## single tantalum adatom at a close-packed step of V(110)
PBEsol results
remark: the adatom is metastable, as it's lower once it enters or rearranges the surface
nearest-neighbor V distance at the step foot: 2.45 angstrom
atoms-in-molecules (Bader) charge at the step foot: -0.34 e
absolute value of the Hirshfeld magnetic moment at the step's foot: 0.00 μB